[a collision-limit estimate on ωB97M(2)//PBE0-D3(BJ)] gas-phase reaction MnI → Mn + I (remark: not checked against measurements): common logarithm of an upper bound on the high-pressure-limit rate constant in s⁻¹ at 200 °C = -10.8, common logarithm of an upper bound on the high-pressure-limit rate constant in s⁻¹ at 300 °C = -6.5, common logarithm of an upper bound on the high-pressure-limit rate constant in s⁻¹ at 400 °C = -3.5
[PBEsol+SOC + a Boltzmann-Landauer line model] polycrystalline C11b WSi2 interconnect line with a 1 nm nonconducting liner, trench twice as deep as wide, 295 K, diffuse walls, grain length a third of the conductor's width (remark: not checked against measurements; some of the line model's inputs missed their lab checks; the grain boundaries' resistance may depend on the cell; the grain boundaries' resistance may not be converged; another form of a grain boundary would change it): normalized line resistance R/L for a 12 nm trench width = 24300 Ω/μm